Simulation summary

## diamond cubic silicon (space group Fd-3m), Re(Si) defect, net spin 1 μB at charge 0 and 0 μB at charge -1
hybrid DFT (HSE06) results
remark: such energies were too low in their lab check
vertical emission energy if radiative (electron capture at charge 0): 0.61 eV
vertical photoionization energy (electron release from charge -1): 0.72 eV
vertical emission energy if radiative (hole capture at charge -1): 0.42 eV
vertical photoionization energy (hole release from charge 0): 0.53 eV

## the reaction SiBr3N(CH3)2* → N(CH3)2* + SiBr3* on Si-terminated NbSi2(10-12)
RPBE//rev-vdW-DF2 results
remark: not checked against measurements
reaction energy (each species adsorbed separately): -0.93 eV

## gas-phase proton-transfer reaction NbF5 + CH3OH → Nb(CH3O)F4 + HF
transition-state theory with Eckart tunneling on r2SCAN-D4//ωB97X-D3(BJ) results
remark: the same calculation in ωB97M-V missed its lab check on rates
log10 of the rate constant in cm³ molecule⁻¹ s⁻¹ (100 °C, high-pressure limit): -12.8
log10 of the rate constant in cm³ molecule⁻¹ s⁻¹ (200 °C, high-pressure limit): -13.0
log10 of the rate constant in cm³ molecule⁻¹ s⁻¹ (300 °C, high-pressure limit): -13.1
log10 of the rate constant in cm³ molecule⁻¹ s⁻¹ (400 °C, high-pressure limit): -13.2

## gas-phase dissociation Sn(OH)(dmap)⁺ → Sn(dmap)⁺ + OH, dmap: 1-dimethylamino-2-propoxo
ωB97M-V//ωB97X-D3(BJ) results
remark: not checked against measurements
dissociation energy at 0 K: 1.68 eV

## amorphous In-Ga-O with In:Ga = 2:1, O atom (bonded to 3 In and 1 Ga; to 2 In and 1 Ga without the defect; 2.54 Å from the defect) at an O vacancy holding two H (charge 0; as two H on metals; the missing O was bonded to 3 In and 1 Ga; nearest metals Ga at 1.9 Å, In at 2.2 Å, In at 2.3 Å, In at 2.5 Å and In at 3.4 Å)
LAK on r2SCAN geometries results
remark: such values missed their lab check; a learned potential made the glass
quadrupole coupling C_Q of ¹⁷O: 2.73 MHz

## a Ge dangling bond (backed by three Si) near the interface of SiO2 on relaxed Si0.75Ge0.25(001), 0.6 Å into the Si0.75Ge0.25 from interface 2
HISS results
remark: one site in one model; the same calculation in HSE06 failed its lab check on Si and SiC
transition level above valence band of Si0.75Ge0.25 (0/-1): 1.03 eV

## C in the Σ = 5 (210) symmetric tilt boundary of fcc Rh, tilt axis [001], interstitial, 1.24 solute atoms per nm²
DFT (r2SCAN) results
shortest C-Rh distance: 2.00 Å
Bader charge of the C solute: -0.59 e
expansion normal to the boundary, relative to the clean one: 0.06 Å

## gaseous SnHI2, name: hydridodiiodotin
ωB97M-V//ωB97X-D3(BJ) results
change in the cation's energy on relaxing from the neutral's geometry: -0.79 eV
change in the anion's energy on relaxing from the neutral's geometry: -0.78 eV

## gaseous GeClI, name: chloroiodogermylene
r2SCAN-D4//ωB97X-D3(BJ) results
remark: this method's mean absolute error is over its lab check's limit
vertical ionization energy: 9.40 eV

## Gd_Hf at the 180° domain wall on (010) in polar orthorhombic HfO2 (space group Pca2_1), with the tetragonal pattern reversed and the polar layers in register, which is locally Pbca, charge -1, defect at (0, 0, 0) of the non-polar parent's cell, one defect per 53 Å² of wall, wall moving with oxygen crossing the cation plane
r2SCAN on r2SCAN+rVV10 geometries results
remark: not checked against measurements; uncorrected for its images' field, which can attract the wall
barrier for the wall to step through the defect (easier direction): 0.937 eV
barrier for the wall to step through the defect (harder direction): 0.985 eV
highest overall climb for the wall to pass the defect (easier direction): 0.937 eV
highest overall climb for the wall to pass the defect (harder direction): 0.990 eV

## gas-phase electron–MoO(OH)2 collision process yielding the Mo(OH)2⁺ fragment ion, a neutral O atom and 2 free electrons
r2SCAN-D4//ωB97X-D3(BJ) results
remark: not checked against measurements; a ground state's spin is unsure
thermochemical threshold energy at 0 K: 13.85 eV

## gas-phase reaction TeClBr → TeCl + Br
a collision-limit estimate on CCSD(T)//PBE0-D3(BJ) results
remark: not checked against measurements; spin-orbit coupling is treated only roughly
log10 of an upper bound on the high-pressure rate constant in s⁻¹ (200 °C): -6.5
log10 of an upper bound on the high-pressure rate constant in s⁻¹ (300 °C): -2.7
log10 of an upper bound on the high-pressure rate constant in s⁻¹ (400 °C): -0.1